At the r2SCAN meta-GGA level, Ag$_2$PbSTe$_2$ [Cmc2$_1$] (using the Ag$_2$GeSTe$_2$ cell parameters) shows a mean distance to the nearest neighbour of 2.626 Å and a mean distance from the Pb site to its 4 nearest neighbours of 3.054 Å.
At the r2SCAN meta-GGA level, Sc$_3$Sn [P6$_3$/mmc] (using the Ti$_3$Sn cell parameters) shows a mean distance to the nearest neighbour of 2.898 Å and a mean distance from the Sc site to its 12 nearest neighbours of 2.935 Å.
According to r2SCAN meta-GGA, AlB2-type HfB$_2$ (+2% uniaxial deformation along [1$\bar{1}$00], cell otherwise fixed) has a mean distance to the nearest neighbour of 2.051 Å, a shortest distance from Hf to its first shell of neighbours of 2.519 Å and a longest distance from Hf to its first shell of neighbours of 2.536 Å.
At the r2SCAN meta-GGA level, stannite Cu$_2$HgSnSe$_4$ [I$\bar{4}$2m] (+1.5% uniaxial deformation along [110], cell otherwise fixed) shows a mean distance to the nearest neighbour of 2.485 Å, a shortest distance from Hg to its first shell of neighbours of 2.698 Å and a longest distance from Hg to its first shell of neighbours of 2.701 Å.
According to r2SCAN meta-GGA, B19 TiPt ([100], [010] shear strain component = +2.25%) has a mean distance to the nearest neighbour of 2.714 Å, a shortest distance from Ti to its first shell of neighbours of 2.714 Å and a longest distance from Ti to its first shell of neighbours of 3.001 Å.
At the HSE06 hybrid DFT level, SrB$_2$SiO$_6$ [R$\bar{3}$] (using the CaB$_2$SiO$_6$ cell parameters) shows a mean distance to the nearest neighbour of 1.506 Å and a mean distance from the Sr site to its 6 nearest neighbours of 2.448 Å.
At the r2SCAN meta-GGA level, GaPSSe$_3$ [P1] (+1.5% equibiaxial strain in (001), other strain components zero) shows a mean distance to the nearest neighbour of 2.184 Å, a shortest distance from Se to its first shell of neighbours of 2.219 Å and a longest distance from Se to its first shell of neighbours of 2.434 Å.
According to r2SCAN meta-GGA, Zn$_2$SnS$_4$ [I$\bar{4}$] (using the Zn$_2$SnSe$_4$ cell parameters) has a mean distance to the nearest neighbour of 2.406 Å and a mean distance from the S site to its 3 nearest neighbours of 2.423 Å.
According to r2SCAN meta-GGA, Ru$_2$NiAl$_3$ [P$\bar{3}$m1] (+4.5% equibiaxial strain in (0001), other strain components zero) has a mean distance to the nearest neighbour of 2.534 Å, a shortest distance from Ni to its first shell of neighbours of 2.540 Å and a longest distance from Ni to its first shell of neighbours of 2.661 Å.
At the r2SCAN meta-GGA level, NbHfO₄ [I4₁md, tetragonal] shows a mean distance to the nearest neighbour of 2.033 Å, a lattice constant a of 6.806 Å, a lattice constant c of 6.333 Å and a mean distance from the Nb site to its 6 nearest neighbours of 2.049 Å.
According to r2SCAN meta-GGA, NbCu$_2$Pt [P4/mmm] (using the NbRu$_2$Pt cell parameters) has a mean distance to the nearest neighbour of 2.746 Å and a mean distance from the Cu site to its 12 nearest neighbours of 2.754 Å.
According to DFT (PBEsol), Rb$_2$TlGaSe$_6$ [Cm] (using the K$_2$TlGaSe$_6$ cell parameters) has a mean distance to the nearest neighbour of 2.710 Å and a mean distance from the Rb site to its first shell of neighbours of 3.578 Å.
At the r2SCAN meta-GGA level, InTaO$_4$ [Cmmm] (+2% uniaxial deformation along [100], cell otherwise fixed) shows a mean distance to the nearest neighbour of 2.024 Å, a shortest distance from Ta to its first shell of neighbours of 1.983 Å and a longest distance from Ta to its first shell of neighbours of 2.023 Å.
According to r2SCAN meta-GGA, La$_2$ScSn$_2$ [Immm] (using the La$_2$ScGe$_2$ cell parameters) has a mean distance to the nearest neighbour of 2.975 Å and a mean distance from the Sn site to its 3 nearest neighbours of 2.769 Å.
According to DFT (PBEsol), NaCa$_3$Zn$_2$ [P4mm] (using the SrCa$_3$Zn$_2$ cell parameters) has a mean distance to the nearest neighbour of 3.160 Å and a mean distance from the Na site to its 13 nearest neighbours of 3.666 Å.
At the r2SCAN meta-GGA level, ordered Ba$_{0.5}$Sr$_{0.5}$CaOTe [P3m1] (+3.6% equibiaxial strain in (0001), other strain components zero) shows a mean distance to the nearest neighbour of 2.519 Å, a shortest distance from Te to its first shell of neighbours of 3.049 Å and a longest distance from Te to its first shell of neighbours of 3.050 Å.